Computed values

| compound | case | functional | remark | result |
|---|---|---|---|---|
| C2H6* → 2 CH3* on Si/Ti-terminated Ti5Si3(0001) | - | harmonic transition-state theory on rev-vdW-DF2 | this method missed its lab check on barriers; the program warned about an electronic state | 200 °C forward rate constant, log10(k/s⁻¹) -3.7; 300 °C forward rate constant, log10(k/s⁻¹) -0.8; 400 °C forward rate constant, log10(k/s⁻¹) 1.2; log10 kb (s⁻¹ per site, unit coverages) at 300 °C -16.4; reactive sticking coefficient at 300 °C (log10) -12.8 |
| the reaction CH2CH* → C2H2* + H* on Al-terminated γ-TiAl(110) | - | harmonic transition-state theory on optB88-vdW//rev-vdW-DF2 | the same calculation in rev-vdW-DF2 missed its lab check on barriers | 200 °C forward rate constant, log10(k/s⁻¹) 10.2; 300 °C forward rate constant, log10(k/s⁻¹) 10.7; 400 °C forward rate constant, log10(k/s⁻¹) 11.1; log10 kb (s⁻¹ per site, unit coverages) at 300 °C 4.6 |
| reaction Co(Me-amd)2* → Co(Me-amd)* + Me-amd* on Al/Co-terminated CoAl(110) | Me-amd: N,N'-dimethylacetamidinate | harmonic transition-state theory on r2SCAN+rVV10//rev-vdW-DF2 | the same calculation in rev-vdW-DF2 missed its lab check on barriers; the energy of spin polarization is rev-vdW-DF2's; may be bound too weakly, as this method favours another spin; DFT didn't follow the whole path; the slab's lower magnetic state isn't used | 200 °C forward rate constant, log10(k/s⁻¹) 7.0; 300 °C forward rate constant, log10(k/s⁻¹) 8.0; 400 °C forward rate constant, log10(k/s⁻¹) 8.7; log10 kb (s⁻¹ per site, unit coverages) at 300 °C 7.1; reactive sticking coefficient at 300 °C (log10) 0.0 |
| dissociation of adsorbed SiCl4 into adsorbed SiCl3 and Cl on Si/Ti-terminated C54 TiSi2(131) (a < b < c setting) | - | harmonic transition-state theory on r2SCAN+rVV10//rev-vdW-DF2 | the same calculation in rev-vdW-DF2 missed its lab check on barriers | 200 °C forward rate constant, log10(k/s⁻¹) 10.4; 300 °C forward rate constant, log10(k/s⁻¹) 10.9; 400 °C forward rate constant, log10(k/s⁻¹) 11.2; log10 kb (s⁻¹ per site, unit coverages) at 300 °C -10.7; reactive sticking coefficient at 300 °C (log10) 0.0 |
| the reaction Ru(CH3)(Cp)* → Ru(Cp)* + CH3* on Ru(0001) | - | harmonic transition-state theory on RPBE//rev-vdW-DF2 | no saddle, as the path falls straight to the products | 200 °C forward rate constant, log10(k/s⁻¹) 12.2; 300 °C forward rate constant, log10(k/s⁻¹) 12.2; 400 °C forward rate constant, log10(k/s⁻¹) 12.1; log10 kb (s⁻¹ per site, unit coverages) at 300 °C 4.2 |
| the reaction CH2C(O)CHC(O)CHO* + O* → CH2C(O)CHC(O)CO* + OH* on Cu(111) | - | harmonic transition-state theory on optB88-vdW//rev-vdW-DF2 | the same calculation in rev-vdW-DF2 missed its lab check on barriers | log10 of the forward rate coefficient in s⁻¹ per surface site at 200 °C, for unit coverages of the reactants 5.7; log10 of the forward rate coefficient in s⁻¹ per surface site at 300 °C, for unit coverages of the reactants 7.1; log10 of the forward rate coefficient in s⁻¹ per surface site at 400 °C, for unit coverages of the reactants 8.1; log10 kb (s⁻¹ per site, unit coverages) at 300 °C 5.6 |
| reaction of adsorbed NH3 with adsorbed I to give adsorbed NH2 and adsorbed HI on Ni-terminated δ-Ni2Si(100), indexed with b < a < c | - | harmonic transition-state theory on r2SCAN+rVV10//rev-vdW-DF2 | the same calculation in rev-vdW-DF2 missed its lab check on barriers | log10 of the forward rate coefficient in s⁻¹ per surface site at 200 °C, for unit coverages of the reactants -8.0; log10 of the forward rate coefficient in s⁻¹ per surface site at 300 °C, for unit coverages of the reactants -4.5; log10 of the forward rate coefficient in s⁻¹ per surface site at 400 °C, for unit coverages of the reactants -2.0; log10 kb (s⁻¹ per site, unit coverages) at 300 °C 9.7 |
| elementary step Al(CH3)2ClI* + * → Al(CH3)2Cl* + I* on Al3Ti(110) with Al termination | - | harmonic transition-state theory on rev-vdW-DF2 | this method missed its lab check on barriers | 200 °C forward rate constant, log10(k/s⁻¹) 7.7; 300 °C forward rate constant, log10(k/s⁻¹) 8.6; 400 °C forward rate constant, log10(k/s⁻¹) 9.2 |
| splitting of chemisorbed CH3CH2CH2 into adsorbed CH3CH2CH and a hydrogen adatom on Al-terminated θ-CuAl2(001) | - | harmonic transition-state theory on r2SCAN+rVV10//rev-vdW-DF2 | the same calculation in rev-vdW-DF2 missed its lab check on barriers | 200 °C forward rate constant, log10(k/s⁻¹) -0.5; 300 °C forward rate constant, log10(k/s⁻¹) 1.8; 400 °C forward rate constant, log10(k/s⁻¹) 3.4; log10 kb (s⁻¹ per site, unit coverages) at 300 °C 0.4 |
| the reaction SiCl2OC(CH3)(CHC(CH3)(O))* → SiClOC(CH3)(CHC(CH3)(O))* + Cl* on Si-terminated PtSi(011) (axes b < a < c) | - | harmonic transition-state theory on optB88-vdW//rev-vdW-DF2 | the same calculation in rev-vdW-DF2 missed its lab check on barriers; the barrier may be far too high, as the path may not begin at the reactant's lowest pose | 200 °C forward rate constant, log10(k/s⁻¹) 7.7; 300 °C forward rate constant, log10(k/s⁻¹) 8.6; 400 °C forward rate constant, log10(k/s⁻¹) 9.2; log10 kb (s⁻¹ per site, unit coverages) at 300 °C 6.0 |
| reaction of MoBr* with H* forming Mo* and HBr* on Mo(111) | - | harmonic transition-state theory on RPBE//rev-vdW-DF2 | probably too high; no saddle, and the path may rise further | log10 of the forward rate coefficient in s⁻¹ per surface site at 200 °C, for unit coverages of the reactants -12.8; log10 of the forward rate coefficient in s⁻¹ per surface site at 300 °C, for unit coverages of the reactants -8.1; log10 of the forward rate coefficient in s⁻¹ per surface site at 400 °C, for unit coverages of the reactants -4.7 |
| cyclo[C(CH2CH3)(SiCl2)CHCHCHCH]* → cyclo[C(CH2CH3)(SiCl)CHCHCHCH]* + Cl* on Si-terminated IrSi(011) (b < a < c) | - | harmonic transition-state theory on r2SCAN+rVV10//rev-vdW-DF2 | the same calculation in rev-vdW-DF2 missed its lab check on barriers | 200 °C forward rate constant, log10(k/s⁻¹) 8.6; 300 °C forward rate constant, log10(k/s⁻¹) 9.4; 400 °C forward rate constant, log10(k/s⁻¹) 9.9; log10 kb (s⁻¹ per site, unit coverages) at 300 °C 8.4 |
| the reaction Al(iPr-amd)* → Al* + iPr-amd* on Co(0001) | iPr-amd: N,N'-diisopropylacetamidinate | harmonic transition-state theory on RPBE//rev-vdW-DF2 | DFT didn't follow the whole path | 200 °C forward rate constant, log10(k/s⁻¹) -16.9; 300 °C forward rate constant, log10(k/s⁻¹) -12.1; 400 °C forward rate constant, log10(k/s⁻¹) -8.7; log10 kb (s⁻¹ per site, unit coverages) at 300 °C 8.9 |
| reaction dmbd* → CH3C(CH2)C(CH2)CH2* + H* on Ru/Si-terminated CsCl-type RuSi(110) | dmbd: 2,3-dimethylbutadiene | harmonic transition-state theory on rev-vdW-DF2 | this method missed its lab check on barriers | 200 °C forward rate constant, log10(k/s⁻¹) 5.4; 300 °C forward rate constant, log10(k/s⁻¹) 6.7; 400 °C forward rate constant, log10(k/s⁻¹) 7.7; log10 kb (s⁻¹ per site, unit coverages) at 300 °C 10.9; reactive sticking coefficient at 300 °C (log10) -0.1 |
| the reaction Rh(MeCp)(chd)* → Rh(chd)* + (MeCp)* on Rh(211) | chd: 1,3-cyclohexadiene | harmonic transition-state theory on optB88-vdW//rev-vdW-DF2 | the same calculation in rev-vdW-DF2 missed its lab check on barriers; no saddle, as the path falls straight to the products | 200 °C forward rate constant, log10(k/s⁻¹) 12.2; 300 °C forward rate constant, log10(k/s⁻¹) 12.4; 400 °C forward rate constant, log10(k/s⁻¹) 12.5; log10 kb (s⁻¹ per site, unit coverages) at 300 °C -5.7; reactive sticking coefficient at 300 °C (log10) 0.0 |
| the reaction CH* + O* → OH* + C* on Pt(111) | - | harmonic transition-state theory on rev-vdW-DF2 | this method missed its lab check on barriers | log10 of the forward rate coefficient in s⁻¹ per surface site at 200 °C, for unit coverages of the reactants -6.5; log10 of the forward rate coefficient in s⁻¹ per surface site at 300 °C, for unit coverages of the reactants -3.0; log10 of the forward rate coefficient in s⁻¹ per surface site at 400 °C, for unit coverages of the reactants -0.6; log10 kb (s⁻¹ per site, unit coverages) at 300 °C 0.9 |
| the reaction MoNCl* → MoCl* + N* on Mo/N-terminated β-Mo2N(001) | - | harmonic transition-state theory on RPBE//rev-vdW-DF2 | the surface itself rearranges | 200 °C forward rate constant, log10(k/s⁻¹) 2.9; 300 °C forward rate constant, log10(k/s⁻¹) 4.6; 400 °C forward rate constant, log10(k/s⁻¹) 5.9; log10 kb (s⁻¹ per site, unit coverages) at 300 °C 7.4 |
| dissociation of adsorbed CH2CH2OH into adsorbed CH2CHOH and H on W(110) | - | harmonic transition-state theory on RPBE//rev-vdW-DF2 | - | 200 °C forward rate constant, log10(k/s⁻¹) 8.9; 300 °C forward rate constant, log10(k/s⁻¹) 9.5; 400 °C forward rate constant, log10(k/s⁻¹) 10.0; log10 kb (s⁻¹ per site, unit coverages) at 300 °C 4.5 |
| splitting of adsorbed SiHN(C(CH3)(NCH3))(CH3) into surface-bound SiH and N,N'-dimethylacetamidinate fragments on the NiSi2(111) face terminated by silicon | Me-amd: N,N'-dimethylacetamidinate | harmonic transition-state theory on rev-vdW-DF2 | this method missed its lab check on barriers; the barrier may be too low, as DFT didn't follow the whole path | 200 °C forward rate constant, log10(k/s⁻¹) 6.8; 300 °C forward rate constant, log10(k/s⁻¹) 8.0; 400 °C forward rate constant, log10(k/s⁻¹) 8.9; log10 kb (s⁻¹ per site, unit coverages) at 300 °C 7.7 |
| reaction SiFI* → SiI* + F* on Si-terminated ZrSi2(021) (axes c < a < b) | - | harmonic transition-state theory on RPBE//rev-vdW-DF2 | - | 200 °C forward rate constant, log10(k/s⁻¹) 6.4; 300 °C forward rate constant, log10(k/s⁻¹) 7.5; 400 °C forward rate constant, log10(k/s⁻¹) 8.2; log10 kb (s⁻¹ per site, unit coverages) at 300 °C 4.3 |
| the reaction Co(cyclo[CCHCHCHCH])* → Co* + cyclo[CCHCHCHCH]* on Co/Si-terminated CoSi(100) precovered with 15.4 Si per nm² | 1.17 nm² cell | harmonic transition-state theory on rev-vdW-DF2 | this method missed its lab check on clean surfaces' barriers; the surface itself rearranges; the barrier may be too high, as the path starts above the reactants' lowest state; the saddle has no imaginary mode on a rigid slab | 200 °C forward rate constant, log10(k/s⁻¹) -6.4; 300 °C forward rate constant, log10(k/s⁻¹) -3.0; 400 °C forward rate constant, log10(k/s⁻¹) -0.7 |
| reaction Ni(dmap)* + O* → Ni(CH3N(CH3)CH2C(CH3)O)* + OH* on Ni(111) | dmap: 1-dimethylamino-2-propoxide | harmonic transition-state theory on optB88-vdW//rev-vdW-DF2 | the same calculation in rev-vdW-DF2 missed its lab check on barriers | log10 of the forward rate coefficient in s⁻¹ per surface site at 200 °C, for unit coverages of the reactants 2.1; log10 of the forward rate coefficient in s⁻¹ per surface site at 300 °C, for unit coverages of the reactants 4.1; log10 of the forward rate coefficient in s⁻¹ per surface site at 400 °C, for unit coverages of the reactants 5.5; log10 kb (s⁻¹ per site, unit coverages) at 300 °C 5.3 |
| reaction Ta(N(CH3)2)2(NH)* + H* → Ta(N(CH3)2)(NH)* + HN(CH3)2* on N-terminated ε-TaN(10-11) | - | harmonic transition-state theory on RPBE//rev-vdW-DF2 | the saddle is only one stage's, and another may be higher; DFT didn't follow the whole path | log10 of the forward rate coefficient in s⁻¹ per surface site at 200 °C, for unit coverages of the reactants -11.7; log10 of the forward rate coefficient in s⁻¹ per surface site at 300 °C, for unit coverages of the reactants -7.2; log10 of the forward rate coefficient in s⁻¹ per surface site at 400 °C, for unit coverages of the reactants -4.1; log10 kb (s⁻¹ per site, unit coverages) at 300 °C 4.3 |
| loss of F from Al(CH3CH(CH2)CH3)2F* to form Al(CH3CH(CH2)CH3)2* + F* on the RhAl(110) facet with a mixed aluminum–rhodium top layer | - | harmonic transition-state theory on RPBE//rev-vdW-DF2 | - | 200 °C forward rate constant, log10(k/s⁻¹) 4.9; 300 °C forward rate constant, log10(k/s⁻¹) 6.4; 400 °C forward rate constant, log10(k/s⁻¹) 7.4; log10 kb (s⁻¹ per site, unit coverages) at 300 °C 9.3; reactive sticking coefficient at 300 °C (log10) -10.0 |
| elementary step SiH2Cl2* + * → SiH2Cl* + Cl* on NbSi2(10-12) with Si termination | - | harmonic transition-state theory on r2SCAN+rVV10//rev-vdW-DF2 | the same calculation in rev-vdW-DF2 missed its lab check on barriers | 200 °C forward rate constant, log10(k/s⁻¹) 10.5; 300 °C forward rate constant, log10(k/s⁻¹) 10.8; 400 °C forward rate constant, log10(k/s⁻¹) 11.1; log10 kb (s⁻¹ per site, unit coverages) at 300 °C 4.2; reactive sticking coefficient at 300 °C (log10) 0.0 |
| the reaction Ni(iPr-amd)2* → Ni(CH3CH(CH3)NC(CH3)NC(CH3)CH3)(iPr-amd)* + H* on Al/Ni-terminated NiAl(110) | iPr-amd: N,N'-diisopropylacetamidinate | harmonic transition-state theory on optB88-vdW//rev-vdW-DF2 | the same calculation in rev-vdW-DF2 missed its lab check on barriers | 200 °C forward rate constant, log10(k/s⁻¹) 2.6; 300 °C forward rate constant, log10(k/s⁻¹) 4.5; 400 °C forward rate constant, log10(k/s⁻¹) 5.9; log10 kb (s⁻¹ per site, unit coverages) at 300 °C -0.2; reactive sticking coefficient at 300 °C (log10) 0.0 |
| elementary step CH2NHC* + * → CH2NC* + H* on CoSi2(111) with Si termination | - | harmonic transition-state theory on RPBE//rev-vdW-DF2 | - | 200 °C forward rate constant, log10(k/s⁻¹) -0.3; 300 °C forward rate constant, log10(k/s⁻¹) 2.0; 400 °C forward rate constant, log10(k/s⁻¹) 3.7; log10 kb (s⁻¹ per site, unit coverages) at 300 °C 3.4 |
| Al(CH3CH(CH2)CH3)F2(ad) dissociation to Al(CH3CH(CH2)CH3)F(ad) + F(ad) over Al3Ta(110) (Al termination) | - | harmonic transition-state theory on optB88-vdW//rev-vdW-DF2 | the same calculation in rev-vdW-DF2 missed its lab check on barriers | 200 °C forward rate constant, log10(k/s⁻¹) 5.1; 300 °C forward rate constant, log10(k/s⁻¹) 6.6; 400 °C forward rate constant, log10(k/s⁻¹) 7.6; log10 kb (s⁻¹ per site, unit coverages) at 300 °C 12.6; reactive sticking coefficient at 300 °C (log10) 0.0 |
| reaction Hf(N(CH3)2)N* → Hf(N(CH3)2)* + N* on Hf/N-terminated HfN(100) | - | harmonic transition-state theory on rev-vdW-DF2 | this method missed its lab check on barriers; the program warned about an electronic state; the saddle has no imaginary mode on a rigid slab | 200 °C forward rate constant, log10(k/s⁻¹) -16.3; 300 °C forward rate constant, log10(k/s⁻¹) -11.0; 400 °C forward rate constant, log10(k/s⁻¹) -7.3; log10 kb (s⁻¹ per site, unit coverages) at 300 °C 13.1 |
| SiH3OC(CH3)(CHC(CH3)(O))* → acac* + SiH3* on Ni/Si-terminated NiSi(111) | acac: acetylacetonate | harmonic transition-state theory on RPBE//rev-vdW-DF2 | a lower, chelated state may have been missed | 200 °C forward rate constant, log10(k/s⁻¹) 8.0; 300 °C forward rate constant, log10(k/s⁻¹) 8.7; 400 °C forward rate constant, log10(k/s⁻¹) 9.2 |
| reaction Ti(NH3)CpCl3* → Ti(NH3)CpCl2* + Cl* on N/Ti-terminated TiN(100) | - | harmonic transition-state theory on r2SCAN+rVV10//rev-vdW-DF2 | the same calculation in rev-vdW-DF2 missed its lab check on barriers | 200 °C forward rate constant, log10(k/s⁻¹) 7.5; 300 °C forward rate constant, log10(k/s⁻¹) 8.5; 400 °C forward rate constant, log10(k/s⁻¹) 9.2; log10 kb (s⁻¹ per site, unit coverages) at 300 °C 10.6 |
| elementary step SiClF2* + * → SiF2* + Cl* on Mo3Si(110) with Si termination | - | harmonic transition-state theory on RPBE//rev-vdW-DF2 | - | 200 °C forward rate constant, log10(k/s⁻¹) 9.1; 300 °C forward rate constant, log10(k/s⁻¹) 9.8; 400 °C forward rate constant, log10(k/s⁻¹) 10.3; log10 kb (s⁻¹ per site, unit coverages) at 300 °C 12.1 |